DFT results

HfTi3N4 (space group R-3m), W substituting for Ti (site 2 of 2), 1 in 12 / DFT-LDA / density of states within about 0.4 eV of the Fermi level: 0.395 states/eV per atom
C15 ScAl2 (space group Fd-3m), Zr substituting for Sc, 1 in 8 / r²SCAN+SOC / density of states within about 0.4 eV of the Fermi level: 0.469 states/eV per atom
YScTa₂Ga₄As₄ (space group C222, no. 21), point defect v_Ta⁰, 24-atom cell / GGA-PBEsol / density of states within about 0.4 eV of the Fermi level: 0.480 states/eV per atom
YCoGa₅ (space group P4/mmm, no. 123) / r²SCAN / density of states within about 0.4 eV of the Fermi level: 0.319 states/eV per atom
Hf₂Ta₂VC₅ (space group R3m, no. 160), point defect N_C (site 4 of 5), 6.67% N / GGA-PBE / density of states within about 0.4 eV of the Fermi level: 0.303 states/eV per atom
Sn₃C₂Ge (space group P3m1, no. 156), point defect N_C (site 2 of 2), 12.5% N / GGA-PBEsol / density of states within about 0.4 eV of the Fermi level: 0.246 states/eV per atom
Ti3B2Si (space group P63/mmc), N substituting for B, 25% N / SCAN / density of states within about 0.4 eV of the Fermi level: 0.436 states/eV per atom
HgGeSb₂ (space group R3m, no. 160), point defect Si_Sb (next to 3 Ge and 1 Hg), 1 in 14 / GGA-PBEsol / density of states within about 0.4 eV of the Fermi level: 0.349 states/eV per atom
MoB2 (space group P63/mmc), neutral B vacancy (site 3 of 3), 48-atom cell / GGA-PBEsol / density of states within about 0.4 eV of the Fermi level: 0.293 states/eV per atom
Cd3MnZn2O6 (space group Cm) / TPSS / density of states within about 0.4 eV of the Fermi level: 0.095 states/eV per atom / spin polarisation near the Fermi level: 63.65 % / largest spin moment on one atom: 3.833 μB
Ba3Sr (space group Fm-3m), neutral Sr vacancy, 32-atom cell / GGA-PBE / density of states within about 0.4 eV of the Fermi level: 1.191 states/eV per atom
CoNi₃Si₈ (space group Pmmm, no. 47), point defect Co_Si⁰ (next to 2 Co, 2 Ni and 6 Si), 24-atom cell / SCAN / density of states within about 0.4 eV of the Fermi level: 0.290 states/eV per atom / spin polarisation near the Fermi level: -18.57 % / net spin moment of the cell: 2.376 μB / largest spin moment on one atom: 1.878 μB